Compound, Space group, System, Functional, Result, expt.
Ba3Mn4Zn4As4Te5, No. 119, -, r2SCAN+rVV10, mean atomic volume 27 Å³/atom, -
(110)-oriented V9InSn2 surface, No. 63, -, r²SCAN, WF 4.4 eV, -
AuHfTiO5, P1, -, r2SCAN+U, net spin moment 0.0 Bohr magnetons per atom, -
Rb12GaGe4VS18, Cm, -, r2SCAN+rVV10, shear modulus 8 GPa; E 22 GPa, -
ScMn3P3, No. 8, -, r2SCAN+rVV10, ρ_calc 4.78 g/cm³; energy above the convex hull of competing phases 46 meV atom⁻¹; cohesive energy (E_coh) 4.47 eV per atom; density of states at the Fermi level 0.34 per eV per atom, -
HgGaTe2, No. 166, -, r²SCAN, ρ_calc 8.20 g/cm³; energy above the convex hull of competing phases 151 meV atom⁻¹; cohesive energy (E_coh) 2.14 eV per atom; density of states at the Fermi level 0.20 per eV per atom, HgGaTe2 (tetragonal): density = 7.31 g/cm³ (X-ray density)
V2RuAg, No. 129, -, r²SCAN, ρ_calc 8.77 g/cm³; energy above the convex hull of competing phases 190 meV atom⁻¹; cohesive energy (E_coh) 4.72 eV per atom; density of states at the Fermi level 0.58 per eV per atom, -
TcN (technetium mononitride), No. 221, (110) surface plane, r²SCAN, WF 4.3 eV, -
ZnGa2SiO6, No. 137, -, r²SCAN, net spin moment 0.0 Bohr magnetons per atom, -
CsBiBr2, No. 123, -, r²SCAN, shear modulus 9 GPa; E 23 GPa, -
RuV2O5, No. 14, -, HSE06, theoretical smallest direct gap 1.31 eV; ρ_calc 5.83 g/cm³, -
LiMg2BiTe, No. 24, -, r2SCAN+rVV10, net spin moment 0.0 Bohr magnetons per atom, -
Fe3CoAl4, No. 123, "double counting: fixed, bands: pbesol, kelvin: 600", PBEsol+DMFT at 600 K with a fixed double counting, share of the density of states projected onto magnetic ions at the poorer gap edge in dynamical mean-field theory (0 if there is no gap or a wide band sets it) 0.00 %, -
La4Co3Ru, No. 166, "double counting: fixed, bands: r2scan, kelvin: 600", "r2SCAN+DMFT at 600 K with a fixed double counting, paramagnetic", PM-state E_gap (DMFT) 0.0 eV; effective mass enhancement from dynamical mean-field theory 1.40; DMFT electronic specific heat coefficient per formula unit 45.6 mJ/(mol K²); largest screened local moment along one axis from paramagnetic DMFT 0.40 μ_B; largest DMFT instantaneous local moment m_inst along the spin quantisation axis 1.50 μ_B, -
Mg2Mn3Si, No. 5, -, r²SCAN, K0 66 GPa, -
LiMg2CoFeS5, P1, -, r²SCAN, enthalpy of formation -1.1 eV per atom, -